Calculated properties

HSE06@PBE predicts that BaWO4 in I4_1/a (fixed PbWO4 cell) has a computed minimum direct band gap of 6.455 eV.